A surface W atom (bonded to O and 10 W, and to Zn of the adsorbate; 1.2 Å below the adsorbate-free surface's top heavy atom; one of 2 alike) beside the adsorbed product of the step ZnEt2 → ZnEt* + Et* on W(110), with half a layer of O in threefold hollows (2×1) (coverage 0.88 per nm²) was studied in r2SCAN ΔSCF on r2SCAN+rVV10 geometries (remark: its lab check passed, but had no case like this; the product may have lower forms), where its W 4f7/2 binding energy (referenced to the Fermi level, calibrated to one measured line) equals 31.38 eV, its EB(W 4f7/2) − EB(substrate W 4f7/2) equals -0.02 eV, its W 4f7/2 initial-state shift vs. the substrate line equals 0.14 eV and its final-state contribution to the W 4f7/2 core-level shift relative to the substrate peak equals -0.16 eV.